a free-standing (010) film of 6 cation layers cut from monoclinic (P21/c) Hf0.5Zr0.5O2, Hf and Zr in alternate planes, with 2 NH3 taken up on each face per 27 Å² cell
functional: r²SCAN+rVV10
remark: not checked against measurements; sensitive to the arrangement of H
average bond length in cation layer 1 from the surface with the higher vacuum level: 2.148 Å
average bond length in cation layer 2 from the surface with the higher vacuum level: 2.135 Å
average bond length in cation layer 3 from the surface with the higher vacuum level: 2.136 Å
average bond length in cation layer 4 from the surface with the higher vacuum level: 2.135 Å
average bond length in cation layer 5 from the surface with the higher vacuum level: 2.136 Å
average bond length in cation layer 6 from the surface with the higher vacuum level: 2.148 Å

free-standing (110) slab of polar orthorhombic (Pca21) ZrO2 with 8 cation layers, unpassivated film, in-plane lattice biaxially strained by +3%, c is the polar axis
functional: r²SCAN+rVV10
remark: not checked against measurements
average bond length in cation layer 1 from the surface (averaged over both surfaces): 2.077 Å
average bond length in cation layer 2 from the surface (averaged over both surfaces): 2.157 Å
average bond length in cation layer 3 from the surface (averaged over both surfaces): 2.158 Å
average bond length in cation layer 4 from the surface (averaged over both surfaces): 2.164 Å